Compound  Symmetry  Case  Functional  Remark  Result  experiment
triiron aluminide  Immm, orthorhombic  -  DFT (PBEsol)  -  unit-cell edge length a 4.004 Å; lattice parameter b 4.005 Å; unit-cell edge length c 5.657 Å; calculated density 7.121 g/cm³; average nearest-neighbor distance 2.451 Å; average nearest-neighbor distance around Fe (CN = 8) 2.451 Å  Fe3Al (DO3, Fm-3m): density 6.72 g/cm³ (listed for Cr-containing Fe3Al (about 5% Cr, minor Mo, Nb, Zr, B))
Cu3PS4  I-42m  As substituting for P, 1 in 4  r2SCAN meta-GGA  -  unit-cell edge length a 5.207 Å; unit-cell edge length c 10.25 Å; doped-site bond distance d_avg, averaged over the 4 nearest neighbours 2.237 Å; volume change per atom 1.410 %  -
AuInSn intermetallic  P4_2/mmc, tetragonal  Ge_Sn, x_Ge = 12.5%  r2SCAN meta-GGA  -  unit-cell edge length a 4.665 Å; unit-cell edge length c 6.647 Å; doped-site bond distance d_avg, averaged over the 4 nearest neighbours 2.818 Å; volume change per atom -1.206 %  -
ScRh6P4 (scandium rhodium phosphide)  P-6, hexagonal  Pt_Rh (11-fold site), site fraction 1/18  r2SCAN meta-GGA  doubtful: the cells may differ in a second way, such as a distortion that only some of them made, so their differences needn't come from the stated change  unit-cell edge length a 6.956 Å; unit-cell edge length c 3.711 Å; doped-site bond distance d_avg, averaged over the 11 nearest neighbours 2.715 Å; volume change per atom 0.789 %  -